Relaxed structures from a DFT study of an adatom of K on free-standing monolayer GaSe

They can include metastable forms and reference structures, such as a clean host or a free molecule. Learned potentials proposed many of the starting structures, and made any amorphous part.

A slab (Ga72KSe72, charge -2, net moment 3 μB), relaxed in r2SCAN+rVV10:
145
Lattice="22.5035 0 0 -11.2517 19.4886 0 0 0 21" pbc="T T F"
Se 0.076 2.142 6.851
Se 3.775 2.178 6.988
Se 7.51 2.172 7.038
Se 18.748 2.167 6.999
Se -1.869 5.421 7.018
Se 1.876 5.426 7.043
Se 5.635 5.415 7.043
Se 3.75 8.67 7.037
Se 7.505 8.662 7.046
Se -7.492 15.143 7.025
Se 11.254 15.148 7.001
Se -3.747 15.151 7.048
Se 3.742 15.16 7.043
Se 7.486 15.151 7.023
Se -9.346 18.378 7.003
Se -5.606 18.39 7.023
Se 9.357 18.387 7.029
Se 11.261 2.171 7.062
Se 15.021 2.179 7.089
Se 9.388 5.407 7.062
Se 13.139 5.41 7.08
Se 16.891 5.403 7.107
Se -3.753 8.636 7.09
Se -0.005 8.669 7.061
Se 11.255 8.657 7.059
Se 15.008 8.651 7.075
Se -5.623 11.893 7.065
Se -1.877 11.899 7.066
Se 1.874 11.911 7.055
Se 5.63 11.902 7.059
Se 9.384 11.902 7.054
Se 13.135 11.889 7.053
Se -0.005 15.158 7.054
Se -1.87 18.405 7.057
Se 1.876 18.406 7.068
Se 5.615 18.405 7.067
Ga 0.02 0.038 8.07
Ga -1.824 3.215 8.148
Ga 1.862 3.215 8.131
Ga 3.768 0.021 8.152
Ga 7.498 0.011 8.202
Ga 11.252 0.009 8.222
Ga 15 0.017 8.23
Ga 18.755 0.034 8.19
Ga 5.625 3.239 8.194
Ga 9.378 3.238 8.221
Ga 13.141 3.24 8.236
Ga -0.015 6.49 8.207
Ga 3.756 6.505 8.197
Ga 7.504 6.5 8.211
Ga 11.26 6.497 8.226
Ga 15.015 6.491 8.248
Ga -5.615 9.728 8.236
Ga -1.885 9.73 8.233
Ga 1.875 9.741 8.21
Ga 5.625 9.73 8.214
Ga 9.378 9.736 8.214
Ga 13.132 9.729 8.228
Ga -7.501 12.994 8.211
Ga -3.753 12.99 8.218
Ga -0.002 12.993 8.216
Ga 3.753 12.999 8.209
Ga 7.51 13.002 8.206
Ga 11.263 13.006 8.202
Ga -5.627 16.231 8.197
Ga -1.879 16.239 8.212
Ga 1.872 16.237 8.219
Ga 5.622 16.232 8.202
Ga 9.378 16.212 8.174
Ga 13.129 16.216 8.169
Ga 16.956 3.244 8.273
Ga -3.71 6.432 8.271
Ga -0.035 0.105 10.487
Ga 20.283 3.447 10.541
Ga 7.477 0.022 10.63
Ga 18.708 0.044 10.628
Ga 3.755 0.054 10.579
Ga 1.814 3.256 10.571
Ga 5.6 3.257 10.628
Ga -0.024 6.511 10.644
Ga 3.746 6.516 10.624
Ga 7.487 6.511 10.639
Ga 5.619 9.742 10.649
Ga 9.368 9.739 10.648
Ga 1.874 9.752 10.643
Ga -3.769 13.002 10.649
Ga -0.011 13.001 10.647
Ga 3.743 13.002 10.638
Ga 7.495 13.004 10.634
Ga 11.236 13.006 10.631
Ga 14.982 13.012 10.639
Ga -1.887 16.247 10.645
Ga 5.614 16.231 10.634
Ga 9.373 16.203 10.608
Ga 13.106 16.215 10.601
Ga -5.641 16.253 10.632
Ga 11.233 0.012 10.653
Ga 14.981 0.017 10.661
Ga 13.12 3.241 10.669
Ga 16.918 3.248 10.701
Ga 9.357 3.252 10.654
Ga -3.726 6.478 10.694
Ga 11.246 6.504 10.656
Ga 15.003 6.499 10.679
Ga -5.626 9.749 10.669
Ga -1.887 9.749 10.667
Ga 13.123 9.744 10.663
Ga 1.867 16.246 10.653
Se -0.132 2.243 11.655
Se -9.421 18.447 11.68
Se 9.389 18.426 11.691
Se 3.698 2.186 11.761
Se 7.469 2.173 11.799
Se 11.229 2.168 11.819
Se 14.976 2.161 11.836
Se 1.872 5.413 11.755
Se 5.613 5.422 11.79
Se 9.361 5.424 11.806
Se 13.114 5.414 11.823
Se 16.878 5.422 11.846
Se -3.759 8.691 11.838
Se 0.009 8.677 11.805
Se 3.746 8.663 11.806
Se 7.496 8.664 11.81
Se 11.242 8.664 11.815
Se 14.997 8.669 11.829
Se -5.647 11.928 11.81
Se -1.887 11.929 11.81
Se 1.87 11.919 11.799
Se 5.619 11.918 11.794
Se 9.365 11.909 11.794
Se 13.112 11.924 11.801
Se -7.521 15.179 11.792
Se -3.769 15.171 11.8
Se -0.012 15.163 11.806
Se 3.746 15.156 11.806
Se 7.5 15.162 11.797
Se 11.248 15.165 11.799
Se -5.66 18.429 11.778
Se -1.903 18.413 11.8
Se 1.855 18.41 11.813
Se 5.614 18.393 11.79
Se 18.71 2.096 11.927
Se -1.844 5.489 11.91
K -0.003 0.164 14.149

A slab (Ga72KSe72, net moment 1 μB), relaxed in HSE06:
145
Lattice="22.6561 0 0 -11.328 19.6207 0 0 0 21" pbc="T T F"
Se 18.903 2.266 6.8
Se 5.593 18.456 6.79
Se 3.769 2.183 6.936
Se 7.546 2.177 6.93
Se 11.323 2.175 6.909
Se 15.11 2.172 6.892
Se 1.885 5.444 6.945
Se 5.659 5.447 6.939
Se 9.435 5.448 6.924
Se 13.214 5.449 6.909
Se -1.88 5.463 6.933
Se 16.985 5.468 6.908
Se -3.777 8.727 6.924
Se 0.001 8.722 6.936
Se 3.773 8.716 6.945
Se 7.548 8.717 6.938
Se 11.324 8.719 6.929
Se 15.098 8.73 6.918
Se -5.67 11.992 6.931
Se -1.892 11.987 6.932
Se 1.883 11.98 6.935
Se 5.663 11.987 6.943
Se 9.43 11.985 6.934
Se 13.208 11.997 6.928
Se 3.764 15.237 6.929
Se -7.558 15.259 6.923
Se -3.785 15.258 6.931
Se -0.011 15.25 6.923
Se -5.679 18.528 6.93
Se -1.903 18.524 6.918
Se 1.866 18.52 6.907
Se -0.005 2.167 6.969
Se 7.558 15.262 6.966
Se 11.289 15.281 6.973
Se -9.484 18.547 6.974
Se 9.349 18.576 6.953
Ga 13.227 3.259 8.049
Ga 17.02 3.251 8.03
Ga 3.805 19.597 8.026
Ga 3.764 0.004 8.078
Ga 18.676 0.109 8.051
Ga 1.881 3.265 8.099
Ga 5.662 3.266 8.087
Ga 9.446 3.264 8.071
Ga 20.738 3.271 8.069
Ga -0.005 6.545 8.092
Ga 3.771 6.535 8.094
Ga 7.552 6.534 8.085
Ga 11.332 6.53 8.07
Ga 15.104 6.54 8.064
Ga 18.873 6.54 8.07
Ga -1.891 9.807 8.085
Ga 1.882 9.808 8.094
Ga 5.662 9.808 8.093
Ga 9.438 9.805 8.085
Ga 13.214 9.809 8.075
Ga 16.988 9.805 8.076
Ga -3.779 13.077 8.081
Ga -0.003 13.077 8.084
Ga 3.765 13.073 8.09
Ga 7.548 13.079 8.096
Ga 11.314 13.079 8.077
Ga 15.098 13.08 8.077
Ga -5.671 16.349 8.077
Ga -1.89 16.349 8.075
Ga 1.881 16.349 8.068
Ga 13.209 16.35 8.059
Ga 5.642 16.366 8.063
Ga 9.4 16.427 8.117
Ga -3.78 19.615 8.076
Ga -0.003 19.613 8.064
Ga 11.233 19.609 8.118
Ga 3.84 0.022 10.532
Ga 17.018 3.229 10.485
Ga 5.674 3.272 10.544
Ga 9.453 3.264 10.527
Ga 13.227 3.259 10.505
Ga 20.731 3.258 10.532
Ga -0.005 6.537 10.546
Ga 7.556 6.532 10.541
Ga 11.335 6.524 10.527
Ga 15.111 6.527 10.519
Ga 18.87 6.532 10.526
Ga -1.89 9.804 10.541
Ga 1.883 9.809 10.55
Ga 5.663 9.807 10.549
Ga 9.439 9.793 10.542
Ga 13.226 9.784 10.532
Ga 16.992 9.796 10.533
Ga 11.338 13.003 10.53
Ga -3.771 13.073 10.537
Ga 0.002 13.079 10.541
Ga 3.774 13.08 10.545
Ga 7.551 13.075 10.55
Ga 15.111 13.059 10.535
Ga -9.406 16.325 10.505
Ga -5.647 16.348 10.535
Ga -1.878 16.35 10.532
Ga 1.888 16.357 10.524
Ga 5.655 16.384 10.526
Ga -3.752 19.618 10.533
Ga 0.014 19.614 10.519
Ga 3.828 19.613 10.482
Ga 7.584 19.615 10.512
Ga 1.886 3.265 10.552
Ga 3.773 6.535 10.55
Ga 9.429 16.397 10.579
Ga 11.272 19.599 10.58
Se 15.116 2.168 11.641
Se 11.35 15.217 11.646
Se -9.398 18.524 11.648
Se -0.013 2.178 11.694
Se 3.785 2.18 11.708
Se 7.563 2.176 11.687
Se 11.34 2.176 11.672
Se 18.866 2.186 11.708
Se -1.896 5.446 11.684
Se 1.886 5.444 11.706
Se 5.668 5.447 11.7
Se 9.446 5.441 11.687
Se 13.221 5.435 11.672
Se 16.987 5.432 11.659
Se -3.779 8.713 11.689
Se -0.004 8.718 11.703
Se 3.774 8.716 11.702
Se 7.552 8.711 11.699
Se 11.333 8.705 11.686
Se 15.107 8.705 11.687
Se -5.661 11.98 11.689
Se -1.888 11.986 11.693
Se 1.885 11.99 11.702
Se 5.664 11.987 11.705
Se 9.44 11.974 11.707
Se 13.23 11.962 11.698
Se -7.541 15.249 11.694
Se -3.769 15.256 11.689
Se 0.003 15.261 11.688
Se 3.776 15.265 11.68
Se 7.542 15.263 11.69
Se -5.637 18.525 11.698
Se -1.875 18.528 11.687
Se 1.903 18.537 11.656
Se 5.664 18.538 11.697
Se 9.575 18.443 11.915
K 11.617 17.266 14.21

A slab (Ga72KSe72, net moment 1 μB), relaxed in HSE06:
145
Lattice="22.6561 0 0 -11.328 19.6207 0 0 0 21" pbc="T T F"
Se 0.011 2.186 6.901
Se 3.788 2.179 6.918
Se 7.555 2.18 6.928
Se 11.325 2.18 6.927
Se 15.093 2.179 6.918
Se 18.87 2.186 6.9
Se -1.888 5.469 6.902
Se 1.894 5.461 6.918
Se 5.668 5.452 6.927
Se 9.44 5.451 6.928
Se 13.213 5.452 6.927
Se 16.987 5.461 6.918
Se -3.777 8.727 6.925
Se 0.002 8.727 6.925
Se 3.778 8.723 6.928
Se 7.553 8.72 6.928
Se 11.328 8.72 6.928
Se 15.103 8.723 6.927
Se -5.663 11.991 6.929
Se -1.888 11.993 6.928
Se 1.887 11.991 6.929
Se 5.663 11.988 6.928
Se 9.44 11.986 6.927
Se 13.218 11.988 6.928
Se -7.546 15.256 6.925
Se -3.773 15.259 6.928
Se -0.002 15.259 6.928
Se 3.771 15.256 6.925
Se 7.546 15.251 6.918
Se 11.335 15.251 6.918
Se -9.423 18.521 6.902
Se -5.657 18.528 6.925
Se -1.888 18.529 6.929
Se 1.881 18.529 6.925
Se 5.648 18.521 6.902
Se 9.441 18.518 6.901
Ga -1.888 3.282 8.018
Ga -11.317 19.615 8.017
Ga 7.542 19.615 8.017
Ga 3.785 -0.002 8.066
Ga 7.556 0.001 8.081
Ga 11.325 0.001 8.081
Ga 15.096 -0.001 8.066
Ga 1.902 3.278 8.053
Ga 5.673 3.274 8.078
Ga 9.44 3.272 8.082
Ga 13.208 3.273 8.077
Ga 16.979 3.278 8.053
Ga -3.779 6.548 8.066
Ga 0.003 6.548 8.066
Ga 3.784 6.546 8.077
Ga 7.556 6.542 8.081
Ga 11.325 6.542 8.081
Ga 15.097 6.546 8.077
Ga -5.666 9.813 8.081
Ga -1.888 9.815 8.078
Ga 1.891 9.813 8.081
Ga 5.667 9.809 8.082
Ga 9.44 9.806 8.081
Ga 13.214 9.809 8.082
Ga -7.551 13.077 8.081
Ga -3.775 13.081 8.082
Ga -0.001 13.081 8.082
Ga 3.775 13.077 8.08
Ga 7.551 13.072 8.078
Ga 11.329 13.071 8.078
Ga -9.434 16.344 8.066
Ga -5.659 16.348 8.079
Ga -1.888 16.349 8.082
Ga 1.884 16.348 8.078
Ga 5.659 16.344 8.066
Ga 9.44 16.335 8.053
Ga 3.791 0.002 10.527
Ga 7.557 0.002 10.54
Ga 11.324 0.002 10.54
Ga 15.09 0.002 10.527
Ga -1.887 3.304 10.472
Ga 1.949 3.305 10.516
Ga 5.683 3.276 10.538
Ga 9.44 3.273 10.542
Ga 13.198 3.276 10.538
Ga 16.932 3.305 10.516
Ga 7.558 6.543 10.54
Ga 11.323 6.543 10.54
Ga -3.785 6.552 10.527
Ga 0.009 6.552 10.527
Ga 3.791 6.553 10.538
Ga 15.09 6.553 10.538
Ga -5.667 9.814 10.54
Ga -1.888 9.815 10.538
Ga 1.892 9.814 10.54
Ga 5.667 9.809 10.542
Ga 9.44 9.804 10.54
Ga 13.214 9.809 10.542
Ga -7.551 13.075 10.54
Ga -3.775 13.081 10.542
Ga 0 13.081 10.541
Ga 3.775 13.075 10.54
Ga 7.548 13.062 10.538
Ga 11.333 13.061 10.538
Ga -9.434 16.337 10.527
Ga -5.66 16.348 10.538
Ga -1.888 16.35 10.542
Ga 1.884 16.348 10.538
Ga 5.658 16.337 10.527
Ga 9.44 16.281 10.516
Ga -11.298 19.603 10.472
Ga 7.523 19.604 10.472
Se 0.004 2.182 11.621
Se 18.878 2.181 11.622
Se 9.44 18.527 11.622
Se 3.787 2.18 11.69
Se 7.557 2.179 11.699
Se 11.325 2.179 11.699
Se 15.093 2.18 11.691
Se -1.888 5.446 11.676
Se 1.893 5.46 11.69
Se 5.668 5.452 11.695
Se 9.44 5.451 11.698
Se 13.213 5.452 11.695
Se 16.987 5.46 11.691
Se -3.776 8.72 11.692
Se 0.001 8.72 11.692
Se 3.778 8.724 11.698
Se 7.553 8.72 11.698
Se 11.328 8.72 11.697
Se 15.103 8.724 11.698
Se -5.663 11.991 11.697
Se -1.888 11.99 11.696
Se 1.888 11.991 11.697
Se 5.662 11.987 11.698
Se 9.44 11.986 11.695
Se 13.219 11.987 11.698
Se -7.552 15.26 11.692
Se -3.776 15.26 11.696
Se 0 15.26 11.696
Se 3.777 15.261 11.692
Se 7.546 15.251 11.69
Se 11.334 15.251 11.69
Se -9.443 18.532 11.675
Se -5.664 18.531 11.692
Se -1.888 18.53 11.697
Se 1.889 18.531 11.692
Se 5.668 18.533 11.675
K 20.774 1.09 14.1

A slab (Ga72KSe72, charge -1), relaxed in HSE06:
145
Lattice="22.6561 0 0 -11.328 19.6207 0 0 0 21" pbc="T T F"
Se 0 2.206 6.906
Se 3.791 2.188 6.918
Se 7.56 2.181 6.945
Se 11.329 2.18 6.948
Se 15.098 2.181 6.945
Se 18.867 2.188 6.919
Se -1.891 5.468 6.93
Se 1.892 5.468 6.93
Se 5.669 5.456 6.944
Se 9.443 5.451 6.947
Se 13.215 5.451 6.948
Se 16.988 5.455 6.945
Se -3.776 8.725 6.947
Se 0 8.73 6.942
Se 3.778 8.725 6.946
Se 7.553 8.72 6.947
Se 11.329 8.718 6.947
Se 15.105 8.72 6.948
Se -5.66 11.987 6.947
Se -1.886 11.991 6.947
Se 1.887 11.991 6.946
Se 5.661 11.987 6.946
Se 9.438 11.984 6.944
Se 13.219 11.984 6.945
Se -7.538 15.249 6.931
Se 7.538 15.248 6.929
Se 11.329 15.244 6.918
Se -3.768 15.256 6.943
Se 0 15.259 6.947
Se 3.768 15.256 6.942
Se -9.417 18.518 6.906
Se -5.646 18.525 6.931
Se -1.883 18.529 6.947
Se 1.884 18.529 6.947
Se 5.647 18.525 6.93
Se 9.418 18.518 6.906
Ga 0 0 7.983
Ga 3.793 0.005 8.057
Ga 7.561 0.001 8.094
Ga 11.329 0.001 8.101
Ga 15.096 0.001 8.094
Ga 18.864 0.005 8.056
Ga 1.901 3.282 8.056
Ga 5.673 3.275 8.09
Ga 9.445 3.273 8.1
Ga 13.212 3.273 8.1
Ga 16.985 3.275 8.091
Ga 20.756 3.282 8.057
Ga -3.78 6.547 8.094
Ga 0.001 6.55 8.083
Ga 3.781 6.547 8.093
Ga 7.557 6.542 8.1
Ga 11.329 6.54 8.101
Ga 15.1 6.542 8.1
Ga -5.665 9.81 8.101
Ga -1.887 9.814 8.098
Ga 1.889 9.814 8.098
Ga 5.666 9.81 8.1
Ga 9.441 9.805 8.1
Ga 13.216 9.805 8.1
Ga -7.548 13.073 8.094
Ga -3.773 13.079 8.099
Ga 0 13.08 8.101
Ga 3.773 13.079 8.098
Ga 7.549 13.073 8.093
Ga 11.329 13.071 8.09
Ga -5.655 16.346 8.084
Ga -1.885 16.349 8.099
Ga 1.886 16.349 8.098
Ga 5.656 16.345 8.083
Ga 9.436 16.334 8.056
Ga 13.22 16.334 8.057
Ga 0.001 0 10.432
Ga 3.819 0.022 10.522
Ga 18.836 0.023 10.521
Ga 1.931 3.297 10.52
Ga 20.727 3.297 10.522
Ga 0.001 6.547 10.545
Ga -5.658 16.348 10.546
Ga 5.658 16.347 10.545
Ga 9.438 16.3 10.52
Ga 13.218 16.302 10.522
Ga 7.567 0.002 10.557
Ga 11.329 0.001 10.563
Ga 15.09 0.002 10.557
Ga 5.687 3.283 10.555
Ga 9.448 3.273 10.562
Ga 13.21 3.273 10.562
Ga 16.972 3.282 10.557
Ga 7.559 6.545 10.561
Ga 11.329 6.54 10.562
Ga 15.099 6.545 10.562
Ga -3.784 6.551 10.557
Ga 3.786 6.552 10.556
Ga -5.664 9.81 10.563
Ga -1.889 9.813 10.56
Ga 1.89 9.813 10.559
Ga 5.666 9.81 10.562
Ga 9.44 9.802 10.561
Ga 13.218 9.802 10.562
Ga -7.546 13.068 10.557
Ga -3.774 13.078 10.56
Ga 0 13.08 10.562
Ga 3.775 13.078 10.559
Ga 7.547 13.067 10.556
Ga 11.329 13.055 10.556
Ga -1.885 16.351 10.56
Ga 1.886 16.35 10.56
Se 0.002 2.176 11.628
Se -9.444 18.533 11.631
Se 9.445 18.532 11.627
Se 3.782 2.184 11.701
Se 7.559 2.18 11.713
Se 11.329 2.179 11.719
Se 15.099 2.179 11.713
Se 18.876 2.182 11.703
Se -1.889 5.452 11.702
Se 1.89 5.452 11.701
Se 5.667 5.456 11.712
Se 9.442 5.451 11.717
Se 13.216 5.451 11.717
Se 16.991 5.455 11.714
Se -3.775 8.723 11.717
Se 0.001 8.718 11.71
Se 3.776 8.723 11.716
Se 7.552 8.721 11.718
Se 11.329 8.719 11.717
Se 15.106 8.721 11.719
Se -5.661 11.989 11.717
Se -1.887 11.991 11.715
Se 1.888 11.991 11.715
Se 5.662 11.989 11.716
Se 9.437 11.985 11.712
Se 13.22 11.986 11.713
Se -7.552 15.259 11.702
Se -3.778 15.262 11.71
Se 0 15.26 11.715
Se 3.779 15.261 11.71
Se 7.552 15.258 11.701
Se 11.328 15.254 11.701
Se -5.662 18.532 11.702
Se -1.885 18.529 11.717
Se 1.886 18.529 11.717
Se 5.663 18.531 11.702
K 22.639 0.006 14.094

A slab (Ga72KSe72, charge -1), relaxed in HSE06:
145
Lattice="22.6561 0 0 -11.328 19.6207 0 0 0 21" pbc="T T F"
Se 18.874 2.3 6.805
Se 5.581 18.477 6.785
Se 11.301 2.173 6.945
Se 15.09 2.186 6.912
Se 13.193 5.458 6.922
Se 16.973 5.511 6.908
Se 15.093 8.754 6.926
Se 1.874 18.527 6.948
Se 3.733 2.149 7.04
Se 7.516 2.164 7.001
Se 1.861 5.399 7.033
Se 5.633 5.421 7.007
Se 9.41 5.438 6.966
Se -1.887 5.465 6.978
Se -3.769 8.75 6.951
Se 0.009 8.719 6.987
Se 3.764 8.69 7.004
Se 7.533 8.701 6.986
Se 11.311 8.721 6.958
Se -5.66 12.011 6.971
Se -1.873 11.999 6.976
Se 1.904 11.985 6.99
Se 5.67 11.979 6.995
Se 9.428 11.982 6.972
Se 13.216 12.012 6.954
Se 3.793 15.245 6.973
Se -7.55 15.27 6.991
Se -3.773 15.268 6.996
Se 0.01 15.257 6.971
Se -5.68 18.52 7.008
Se -1.894 18.526 6.977
Se 9.361 18.532 7.002
Se -0.059 2.097 7.111
Se 7.614 15.274 7.095
Se 11.274 15.306 7.135
Se -9.507 18.555 7.147
Ga 18.698 0.103 7.983
Ga 16.999 3.302 8.026
Ga 9.422 3.255 8.119
Ga 13.208 3.268 8.068
Ga 7.526 6.518 8.136
Ga 11.312 6.531 8.095
Ga -3.786 6.559 8.091
Ga 15.083 6.566 8.065
Ga -5.669 9.821 8.096
Ga -1.881 9.816 8.123
Ga 1.889 9.808 8.146
Ga 5.652 9.796 8.144
Ga 9.426 9.806 8.122
Ga 13.207 9.826 8.092
Ga -7.555 13.092 8.128
Ga -3.764 13.084 8.128
Ga 0.016 13.085 8.131
Ga 3.79 13.084 8.143
Ga 11.317 13.065 8.13
Ga -1.872 16.351 8.131
Ga 1.907 16.354 8.11
Ga 5.671 16.392 8.108
Ga -3.783 19.6 8.147
Ga 0.007 19.617 8.111
Ga 3.811 19.604 8.052
Ga 1.824 3.208 8.204
Ga 5.62 3.24 8.169
Ga 20.709 3.27 8.151
Ga -0.015 6.537 8.151
Ga 3.744 6.505 8.164
Ga 7.557 13.069 8.163
Ga -9.424 16.348 8.196
Ga -5.668 16.349 8.161
Ga -7.557 19.599 8.225
Ga 9.41 16.485 8.338
Ga 11.187 19.54 8.403
Ga 19.062 0.286 10.391
Ga 13.213 3.262 10.522
Ga 16.962 3.341 10.485
Ga 15.08 6.566 10.518
Ga 18.854 6.581 10.548
Ga 13.224 9.786 10.548
Ga 3.938 19.614 10.514
Ga 11.398 -0.002 10.564
Ga 5.619 3.235 10.626
Ga 9.433 3.252 10.575
Ga 20.683 3.348 10.623
Ga -0.014 6.548 10.606
Ga 3.734 6.494 10.621
Ga 7.529 6.512 10.591
Ga 11.318 6.52 10.55
Ga -5.665 9.815 10.552
Ga -1.877 9.819 10.58
Ga 1.896 9.819 10.601
Ga 5.649 9.788 10.6
Ga 9.43 9.785 10.58
Ga 11.368 12.956 10.57
Ga -7.531 13.065 10.588
Ga -3.748 13.077 10.583
Ga 0.03 13.092 10.587
Ga 3.811 13.105 10.599
Ga 7.563 13.051 10.611
Ga -5.626 16.343 10.625
Ga -9.362 16.387 10.629
Ga -1.841 16.352 10.587
Ga 1.94 16.367 10.566
Ga 5.741 16.426 10.569
Ga -3.726 19.598 10.603
Ga 21.553 0.068 10.697
Ga 1.785 3.158 10.656
Ga -7.507 19.554 10.675
Ga 9.499 16.431 10.848
Se 15.111 2.192 11.639
Se 5.888 18.625 11.643
Se 7.555 2.166 11.743
Se 11.342 2.182 11.709
Se 18.753 2.341 11.745
Se 9.438 5.435 11.723
Se 13.215 5.443 11.682
Se -1.935 5.541 11.75
Se 16.945 5.51 11.674
Se -3.785 8.75 11.716
Se 0.005 8.74 11.749
Se 7.546 8.693 11.74
Se 11.334 8.695 11.705
Se 15.102 8.719 11.703
Se 13.259 11.925 11.743
Se -5.639 11.977 11.725
Se -1.86 11.996 11.736
Se 1.915 12.008 11.745
Se 11.423 15.105 11.695
Se -3.721 15.247 11.744
Se 0.051 15.273 11.733
Se 3.833 15.304 11.718
Se -9.373 18.519 11.724
Se -1.809 18.53 11.736
Se 1.994 18.556 11.682
Se 3.748 2.147 11.796
Se -0.172 2.166 11.786
Se 1.841 5.403 11.763
Se 5.649 5.429 11.762
Se 3.762 8.694 11.755
Se 9.454 11.942 11.758
Se 5.665 11.961 11.758
Se -7.495 15.211 11.779
Se 7.534 15.208 11.761
Se -5.562 18.505 11.796
Se 9.804 18.119 12.515
K 12.285 16.949 14.215

A slab (Ga72KSe72, charge +1), relaxed in rev-vdW-DF2:
145
Lattice="22.7553 0 0 -11.3777 19.7067 0 0 0 21" pbc="T T F"
Se 0.009 2.194 6.831
Se 15.164 2.19 6.849
Se 18.955 2.194 6.831
Se -1.896 5.487 6.835
Se 1.901 5.479 6.85
Se 17.063 5.479 6.849
Se -9.469 18.605 6.836
Se 5.678 18.605 6.836
Se 9.482 18.603 6.832
Se 3.8 2.19 6.851
Se 7.588 2.19 6.854
Se 11.376 2.19 6.854
Se 5.692 5.475 6.854
Se 9.482 5.475 6.854
Se 13.272 5.476 6.854
Se -3.794 8.762 6.852
Se 0.002 8.762 6.852
Se 3.795 8.76 6.854
Se 7.586 8.758 6.854
Se 11.377 8.758 6.854
Se 15.169 8.76 6.853
Se -5.689 12.043 6.854
Se -1.896 12.044 6.853
Se 1.897 12.043 6.853
Se 5.689 12.041 6.854
Se 9.482 12.04 6.854
Se 13.275 12.041 6.854
Se -7.582 15.324 6.853
Se -3.791 15.327 6.853
Se 0 15.327 6.853
Se 3.791 15.324 6.852
Se 7.583 15.321 6.85
Se 11.381 15.321 6.851
Se -5.685 18.611 6.853
Se -1.896 18.612 6.853
Se 1.893 18.611 6.852
Ga 3.8 -0.001 8.023
Ga 7.589 0.001 8.033
Ga 11.375 0.001 8.033
Ga 15.164 -0.001 8.022
Ga -1.896 3.293 7.979
Ga 1.905 3.289 8.011
Ga 5.697 3.288 8.032
Ga 9.482 3.287 8.034
Ga 13.266 3.288 8.031
Ga 17.058 3.289 8.011
Ga -3.795 6.575 8.021
Ga 0.003 6.575 8.022
Ga 3.8 6.574 8.032
Ga 7.589 6.571 8.034
Ga 11.375 6.571 8.034
Ga 15.163 6.574 8.031
Ga 9.482 9.85 8.034
Ga -5.691 9.856 8.032
Ga -1.896 9.857 8.03
Ga 1.9 9.856 8.032
Ga 5.692 9.852 8.034
Ga 13.272 9.852 8.034
Ga -7.584 13.134 8.033
Ga -3.792 13.138 8.033
Ga 0 13.138 8.033
Ga 3.793 13.134 8.033
Ga 7.585 13.129 8.032
Ga 11.379 13.129 8.032
Ga -9.477 16.417 8.023
Ga -5.685 16.42 8.031
Ga -1.896 16.422 8.033
Ga 1.894 16.42 8.031
Ga 5.685 16.417 8.022
Ga 9.482 16.413 8.012
Ga -11.37 19.702 7.979
Ga 7.578 19.702 7.979
Ga -1.896 3.318 10.431
Ga -11.348 19.689 10.432
Ga 7.556 19.69 10.432
Ga 3.808 0.002 10.482
Ga 7.59 0.002 10.491
Ga 11.374 0.002 10.491
Ga 15.156 0.002 10.481
Ga 1.951 3.316 10.471
Ga 5.706 3.292 10.491
Ga 9.482 3.288 10.493
Ga 13.258 3.292 10.49
Ga 17.013 3.316 10.471
Ga -3.801 6.581 10.48
Ga 0.01 6.581 10.481
Ga 3.808 6.58 10.491
Ga 7.591 6.572 10.493
Ga 11.373 6.572 10.493
Ga 15.156 6.58 10.49
Ga 9.482 9.848 10.493
Ga -5.692 9.857 10.491
Ga -1.896 9.858 10.489
Ga 1.901 9.857 10.491
Ga 5.693 9.851 10.493
Ga 13.271 9.851 10.493
Ga -7.584 13.133 10.492
Ga -3.792 13.138 10.491
Ga 0 13.138 10.491
Ga 3.792 13.133 10.491
Ga 7.583 13.12 10.491
Ga 11.38 13.12 10.491
Ga -9.475 16.409 10.482
Ga -5.684 16.42 10.489
Ga -1.896 16.422 10.491
Ga 1.893 16.42 10.489
Ga 5.683 16.408 10.481
Ga 9.482 16.36 10.472
Se 0.002 2.191 11.607
Se 18.962 2.191 11.607
Se 9.481 18.61 11.608
Se 3.8 2.19 11.671
Se 7.588 2.189 11.676
Se 11.376 2.189 11.676
Se 15.164 2.19 11.67
Se -1.896 5.47 11.656
Se 1.9 5.48 11.67
Se 5.692 5.476 11.676
Se 9.482 5.475 11.677
Se 13.271 5.476 11.675
Se 17.064 5.48 11.67
Se -3.792 8.758 11.67
Se 0 8.758 11.67
Se 3.794 8.761 11.676
Se 7.586 8.758 11.677
Se 11.378 8.758 11.677
Se 15.169 8.761 11.676
Se -5.688 12.043 11.674
Se -1.896 12.043 11.673
Se 1.896 12.043 11.674
Se 5.688 12.041 11.676
Se 9.482 12.039 11.676
Se 13.276 12.041 11.676
Se -7.585 15.328 11.671
Se -3.792 15.327 11.673
Se 0.001 15.328 11.673
Se 3.793 15.328 11.671
Se 7.582 15.322 11.671
Se 11.381 15.321 11.671
Se -9.485 18.614 11.658
Se -5.689 18.612 11.671
Se -1.896 18.611 11.674
Se 1.897 18.612 11.671
Se 5.693 18.614 11.657
K 20.883 1.108 14.169
